Calculated properties

compound & symmetry & case & method & remark & nearest-neighbour K–Te distance, charge state 0 [Å] & off-centre displacement of the K atom at charge 0 [Å] \\
\hline
cubic Mg$_3$CdTe$_4$ & P-43m & K atom occupying a Mg lattice site, alloy with ordered site occupancies & r2SCAN+rVV10 & this charge state isn't settled & 3.18 & 0.50 \\